Simulation summary

When the reaction cyclo[CH(CH3)CH2N(CH3)2SiHO]* → SiHOCH(CH2N(CH3)2)(CH3)* on Ni(111) is calculated with RPBE//rev-vdW-DF2 (remark: only an estimate, as no saddle converged; the top lies below the separated reactants or products), the activation barrier from the adsorbed reactant is 0.30 eV.
We ran RPBE//rev-vdW-DF2 on the reaction IrCl(CO)3* → IrCl(CO)2* + CO* on Si-terminated IrSi(011) (axes b < a < c) precovered with 19.1 Ir per nm² (1.57 nm² cell) (remark: an adsorbed state may be short-lived; it may split as it lands) and found that its activation barrier from the adsorbed reactant is 0.04 eV.
When the reaction Ni(iPr-dad)2* → Ni(CH3CH(CH3)NCHCHNC(CH3)CH3)(iPr-dad)* + H* on Al/Ni-terminated NiAl(110) precovered with 1.8 CH3CH(CH2)CH3 per nm² (1.64 nm² cell, iPr-dad: 1,4-diisopropyl-1,4-diazabutadiene) is calculated with rev-vdW-DF2 (remark: this method missed its lab check on clean surfaces' barriers), the activation barrier from the adsorbed reactant is 0.84 eV and the energy of the transition state less that on the clean surface, both relative to the gas is 0.20 eV.
We ran RPBE//rev-vdW-DF2 on the dissociation of SiHF* into SiH* and F* on the Si-terminated HfSi(210) surface (lattice parameters b < c < a) and found that its activation barrier from the adsorbed reactant is 0.11 eV.